Computed values

tetragonal Hg3SeS2 (201) surface (P4_2/mnm, no. 136) by r²SCAN+rVV10 → surface energy γ 0.23 J m⁻²
rhombohedral Cd2RbCsBr6 (20-25) surface (R32, no. 155) by r²SCAN+rVV10 (remark: perhaps lowered by a distortion) → surface energy γ 0.33 J m⁻²
monoclinic Hg2KF5 (102) surface (P2_1/c, no. 14) by r²SCAN → surface energy γ 0.40 J m⁻²
orthorhombic LiSbO2 (100) surface (Pbcn, no. 60) by r²SCAN+rVV10 → surface energy γ 0.13 J m⁻²
cubic Be3ZnSe4 (110) surface (P-43m, no. 215) by r²SCAN → surface energy γ 0.50 J m⁻²
Cs4Te3S3 (P21), (010) surface by r²SCAN+rVV10 (remark: may be polar) → surface energy γ 0.29 J m⁻²
rhombohedral Ca3BaSe4 (01-15) surface (R-3m, no. 166) by r²SCAN+rVV10 → surface energy γ 0.65 J m⁻²
tetragonal ThLiSb2 (112) surface (P4/nmm, no. 129) by r²SCAN+rVV10 → surface energy γ 0.96 J m⁻²
tetragonal GaInAs2 (001) surface (I-42d, no. 122) by r²SCAN+rVV10 → surface energy γ 0.96 J m⁻²
CsTaF6 (R-3), (01-12) surface by r²SCAN+rVV10 → surface energy γ 0.21 J m⁻²
vasilite (Pd16S7), (211) facet by r²SCAN → surface energy γ 1.07 J m⁻²
LiLuO2 (I41/amd), (101) surface by r²SCAN → surface energy γ 1.01 J m⁻²
RbBiSb (C2/m), (310) surface by r²SCAN → surface energy γ 0.23 J m⁻²
hexagonal KCs3O (10-13) surface (P6_3/mmc, no. 194) by r²SCAN → surface energy γ 0.01 J m⁻²
cubic YSr7O8 (100) surface (Fm-3m, no. 225) by r²SCAN+rVV10 → surface energy γ 0.61 J m⁻²
Li2Ti3Pd2AuIn2Al (I-4m2), (101) surface by r²SCAN (remark: may be polar) → surface energy γ 1.63 J m⁻²
hexagonal PdMg2 (22-43) surface (P6_222, no. 180) by r²SCAN → surface energy γ 0.99 J m⁻²
triclinic Ir4Ge3As2Se3 (100) surface (P1, no. 1) by r²SCAN+rVV10 → surface energy γ 1.18 J m⁻²
tetragonal Sc4BS3 (100) surface (I4/mmm, no. 139) by r²SCAN → surface energy γ 0.76 J m⁻²
monoclinic HfSc2S5 (100) surface (C2/m, no. 12) by r²SCAN+rVV10 → surface energy γ 0.36 J m⁻²
Mg2Ni4Cr3Mo3O24 (Amm2), (011) surface by r²SCAN → surface energy γ 0.96 J m⁻²
orthorhombic TlCs2Sb3As4 (112) surface (P2_12_12_1, no. 19) by r²SCAN+rVV10 (remark: perhaps lowered by a distortion) → surface energy γ 0.27 J m⁻²
Sc3ON (R-3), (01-15) surface by r²SCAN → surface energy γ 1.47 J m⁻²
tetragonal GaGe6As (112) surface (I-42m, no. 121) by r²SCAN (remark: may be polar) → surface energy γ 0.99 J m⁻²
orthorhombic CuGd2CsS4 (110) surface (Cmcm, no. 63) by r²SCAN+rVV10 → surface energy γ 0.69 J m⁻²
CaZrSe2 (R-3m), (10-17) surface by r²SCAN (remark: perhaps lowered by a distortion) → surface energy γ 0.62 J m⁻²
tetragonal Sn3Mn3La2Ba (001) surface (P4/nmm, no. 129) by r²SCAN → surface energy γ 0.22 J m⁻²
normal spinel Fe2ZnO4 (110) surface by r²SCAN+U → surface energy γ 1.55 J m⁻²
monoclinic GaFe3Mn (12-3) surface (P2_1/m, no. 11) by r²SCAN → surface energy γ 2.00 J m⁻²
orthorhombic BiSr2RbO5 (101) surface (Immm, no. 71) by r²SCAN → surface energy γ 0.74 J m⁻²
monoclinic Ta7Cu6LuO22 (112) surface (C2, no. 5) by r²SCAN+U → surface energy γ 1.31 J m⁻²
cubic BiRbCs2Te3 (310) surface (P2_13, no. 198) by r²SCAN+rVV10 (remark: perhaps lowered by a distortion) → surface energy γ 0.27 J m⁻²